Simulation summary

| compound | space group | case | theory | remark | result |
|---|---|---|---|---|---|
| Zn_2 cluster on the clean ZrN(100) surface | - | lowest-energy geometry found, no chemical reaction with the support | r²SCAN+rVV10 | this method missed its lab check | energy released per atom when isolated adatoms aggregate into the cluster (positive if exothermic) 0.14 eV; E_(N−1) + E1 − EN (adsorbed clusters and isolated adatom) 0.28 eV; energy per atom above the bulk-metal reference 0.61 eV; per-atom atomization energy of the supported cluster, to free atoms and the bare surface 1.07 eV |
| Cl-terminated Si(111) with one Cl per top-layer Si atom | - | etch step Cl(g) → Cl (on the site's own Si), with the surface's Si-Si and Si-Si (the named bond) parted, and Si-Cl formed (the first reaction of Cl• near the Si-Si back bond of (*Si)2SiCl2; once the site has reacted with 1 Cl2), lateral cell area of 1.15 nm² | RPBE//r²SCAN+rVV10 | r2SCAN+rVV10 missed its lab check on barriers; an adsorbed atom starts beneath the surface; another bond may react more easily; includes the strain of a crowded layer; semilocal DFT tends to lower or remove radicals' barriers; without the halogen atom's spin-orbit coupling | ETS − E_separated reactants 0.33 eV |
| low-density a-InGaZnO₄ model with ρ = 4.75 g·cm⁻³ | - | O atom (neighbours Ga at 1.83 Å (which has 4 O), Zn at 2.00 Å (4 O), In at 2.06 Å (5 O)), no defects, quench #7, broadening = 1 eV, energy calibrated to expt. ZnO peak | r²SCAN with half a core hole | not checked against measurements; a learned potential made the glass | peak absorption cross section at the oxygen K edge (1st peak out of 4) 1.27 Mb; X-ray absorption cross-section σ at the 2nd of 4 O K-edge peaks 1.07 Mb; σ_peak (O K-edge XAS, peak 3 of 4) 0.45 Mb; oxygen K-edge X-ray absorption cross section at peak 4 of 4 0.49 Mb |
| corundum (Al₂O₃) | - | Li-for-Al substitution (Li_Al), N↑ − N↓ equivalent to 1 μB at q = +1 and 0 μB at q = 0 | DFT-r2SCAN | the spin is unsure; from an extrapolated curve; such values missed their lab check | E(q = +1, Req of q = 0) − E(q = +1, Req of q = +1) 0.80 eV; mean number of phonons emitted (Huang–Rhys factor) on relaxing in charge state +1 from the charge 0 geometry 12 |
| cubic ordered In₀.₂₅Al₀.₇₅P | P-43m | Fe-for-In substitution (Fe_In), alloy with ordered site occupancies | DD-RSH-CAM | this method missed its lab check | maximum stable charge state 0.00 e; lower limit of the stable charge states -1 e |
| cubic RuAl | Pm-3m | Si_Ru at the unstable stacking fault (USF) of the [001](110) slip system | PBEsol on r²SCAN geometries | not checked against measurements; the straight path's top, though a path that relaxes sideways is lower | segregation energy at the site closest to the fault plane (negative = bound) -0.113 eV; E_seg at the near-fault site favoured by r2SCAN but not by this method, negative for binding -0.022 eV |
| an isolated pair of neutral La and Re atoms | - | lowest electronic state found, relative to the separate atoms | scalar-relativistic ωB97M-V | not checked against measurements | interaction energy at a separation of 0.9 Å 504.0 eV; interaction energy at a separation of 1 Å 312.5 eV |
| wurtzite GaN | P6₃mc | Ca-Sn pair (Ca_Ga–Sn_Ga), charge +1, spin 1/2, about C1 symmetry, nucleus: Ga with 4 N at 1.92 to 1.99 Å, 1.99 Å from the atom with the most spin | PBEsol on HSE06 geometries | - | ⁶⁹Ga quadrupolar coupling constant CQ 17.9 MHz; atomic spin population (Voronoi partitioning) 0.000 electrons |
| O monovacancy near the interface of ZnO(11-20) capped with amorphous Al₂O₃ | - | distance from interface 2 into ZnO = 3.9 Å, 4 bonds to Zn | DFT-HSE06 | one site in one model; a metastable level; this method missed its lab check | trap energy ET − EV for the +1/0 transition, with respect to the a-Al₂O₃ valence band 2.00 eV; trap depth below the conduction band of amorphous Al₂O₃, +1/0 transition 3.43 eV |
| hexagonal La₂O₃ | - | Al-Zr pair (Al_La–Zr_La), charge 0, spin 1/2, about Cs symmetry, nucleus: Zr with 5 O at 2.05 to 2.34 Å and 1 Al at 3.12 Å, part of the defect and with the most spin | DFT-HSE06 | not checked against measurements; this charge is never the stable one | ⁹¹Zr nuclear quadrupole coupling constant (NQCC) -71.9 MHz; asymmetry of the EFG tensor 0.26 |
| reaction [Ru(C₂H₃O₂)₂(H₂O)₄]⁺(aq) ⇌ [Ru(C₂H₃O₂)₂(OH)(H₂O)₃](aq) + H⁺(aq) | - | ligand, in any protonation state: acetate | r²SCAN-D4/SMD//B3LYP-D4 with 12 explicit outer waters | the same calculation in ωB97M-V/SMD missed its lab check; the method's mean absolute error on like measurements is 2.6 log units | pK_a at 25 °C 1.4 |
| hydroxylated α-cristobalite SiO₂(101) (single silanols, 4.9 OH/nm²) | - | band of the O-H stretch of weakly hydrogen-bonded OH bonded to Si (the higher in wavenumber of 2 such; 3 modes per cell) at the reacting site before the step O-H* + HfCl4 → O-HfCl3* + HCl, lateral cell size 1.6 nm² | rev-vdW-DF2 | - | average bond length for the stretching mode 0.976 angstrom |
| hydroxylated monoclinic HfO₂(-111) surface (2.3 terminal OH/nm², 2.3 bridging OH/nm²) | - | Cl atom (in Cl4Ta; bonded to Ta, and to Hf of the surface; Cl-Ta 2.44 Å, Cl-surface Hf 2.81 Å) of the adsorbed product of the step O-H* + TaCl5 → O-TaCl4* + HCl, adsorbed at an areal density of 0.76/nm² | HSE06 ΔSCF on r²SCAN+rVV10 geometries | not checked against measurements; the product may have lower forms | ΔBE Cl 2p3/2 vs. gaseous TaCl₅ reference averaged over 5 Cl atoms bonded to Ta -2.23 eV |
| reaction H2* → 2 H* on Ni-terminated δ-Ni2Si(100) (axes b < a < c) precovered with 13.4 Si per nm² | - | simulation cell of 1.05 nm² in the surface plane | harmonic transition-state theory on RPBE//rev-vdW-DF2 | - | log10(kf/s⁻¹) at 200 °C 2.3; log10(kf/s⁻¹) at 300 °C 3.6; log10(kf/s⁻¹) at 400 °C 4.5; log₁₀ of the surface reaction probability per collision from the gas phase at 300 °C -8.9 |
| amorphous oxide with a metal composition of In:Ga:Zn = 5:1:6 | - | O atom (bonded to 2 In and 2 Zn; 2.83 Å from the defect) at an O vacancy holding one H (charge +1; as H on metal; the missing O was bonded to 4 Zn; nearest metals Zn at 1.9 Å, Zn at 1.9 Å, Zn at 1.9 Å, Zn at 2.2 Å and Ga at 3.4 Å) | LAK on r²SCAN geometries | such values missed their lab check; a learned potential made the glass; the sign means little, as η is near 1 | electric quadrupole coupling constant C_Q of the O-17 nucleus 4.06 MHz |
| fcc Al Σ9 (221)/[1-10] symmetric tilt GB with Bi substituted for Al | - | one Bi per 0.48 nm² of grain boundary, 0 K tensile test along the boundary normal without Poisson contraction, 80-site bicrystal, smallest width 5.6 Å, boundary separation 14 Å, strain referenced to the pristine bicrystal length, tensile positive | RPBE | not fully relaxed; a rearranged structure's, as it has already given way in part | normal stress under 24% tensile strain 4.8 GPa |
| β-Ga₂O₃ | C2/m | F-Li pair (F_O–Li_Ga), charge +2, spin 3/2, on the Ga site with 4 O at a mean 1.84 Å and the O site with 4 Ga at a mean 2.01 Å, about Cs symmetry, nucleus: Ga with 4 O at 1.82 to 1.89 Å, 3.55 Å from the atom with the most spin, mean of 2 alike | DD-PBE0 on HSE06 geometries | the ground state is unsure; the isotropic part lacks core polarization | gallium-69 contact hyperfine constant -25.6 MHz; anisotropic part (A∥ − a_iso)/2 of the ⁶⁹Ga hyperfine interaction 0.41 MHz |
| amorphous In-Ga oxide (In:Ga = 1:2) | - | O atom (neighbours Ga at 1.84 Å (which has 5 O), Ga at 1.90 Å (5 O), In at 2.12 Å (6 O)), defect-free, quenched sample 4, 1 eV broadening, energy scale calibrated to ZnO's measured peak | LAK with a full core hole on r²SCAN geometries | such values missed their lab check; a learned potential made the glass | onset energy of the oxygen K-edge NEXAFS spectrum at the 0.25 Mb level 532.32 eV; O K-edge XAS centroid (528–548 eV) 539.03 eV; O K-edge XANES peak energy (peak 1 of 2) 534.1 eV; O K-edge XAS peak position (peak 2 of 2) 540.6 eV |
| decomposition of adsorbed CH₃N(C)CHCO to adsorbed CH₃N(C)CH and adsorbed CO on the Co(0001) surface | - | - | optB88-vdW//rev-vdW-DF2 | the same calculation in rev-vdW-DF2 missed its lab check | ETS − EIS, with the adsorbed reactant as initial state 0.72 eV |
| gaseous Fe(OAc)3⁻ | - | quintet, anion of: tris(acetato)iron | ωB97X-D3(BJ) | - | ZPE correction 4.163 eV |
| perovskite (BaTiO₃)_8 containing 1 Ba-site La and 1 O-site N | - | lowest-energy ordering found, stress-free Cm structure, pseudocubic setting with a ≤ b ≤ c, clamped single-domain response at 0 K | DFT-PBEsol | the same calculation in r2SCAN+rVV10 missed its lab check; the cell is polar, so this may be a frozen ferroelectric's response | minimum eigenvalue of the total (electronic + ionic) dielectric tensor 44.4; principal static dielectric constant ε2 (ε1 ≤ ε2 ≤ ε3) 100; maximum static dielectric eigenvalue ε_max 155 |
| reaction Al(N(CH3)2)(dmap)* → Al(N(CH3)2)* + dmap* on Al-terminated Ni2Al3(10-11) | - | dmap: 1-dimethylamino-2-propoxide | rev-vdW-DF2 | - | Al–O distance in the transition state, breaking bond 2.69 angstrom; ν_imag of the transition state (magnitude, slab frozen) 72 cm⁻¹; q_Bader(ads) at the TS -1.35 e; ZPE correction to Ea,fwd -0.04 eV |
| O dangling bond (backed by one Si) with added H near the interface of SiO2 on Si(111) (model 2) | - | 0.7 Å deep in a-SiO₂, measured from interface 2 | DFT-HSE06 | one site in one model; shallow levels aren't counted; a lower structure may be missing | Fermi-level-independent charge state within the band gap of Si 0.00 e |
| reaction cyclo[CCHCHCHCH]* → cyclo[CCCHCHCH]* + H* on Mo/N-terminated β-Mo2N(001) | - | - | rev-vdW-DF2 | this method missed its lab check | ETS − EIS, with the adsorbed reactant as initial state 0.56 eV |